Simulation summary

Within r²SCAN, the (110) surface of Pr2NiSn6 (Cmmm) (no spin) is found to have a surface energy of 0.83 J/m^2.
Within r²SCAN, the (1 0 0) facet of Be2GeSiN4 (Pc) is found to have a surface energy of 2.34 J/m^2.
The (1 1 1) facet of RhPt2 (Cmcm) was studied in r²SCAN+rVV10, where its surface energy equals 2.53 J/m^2.
The (1 0 0) facet of PaAs (Fm-3m) was studied in GGA-PBEsol, where its surface energy equals 1.21 J/m^2.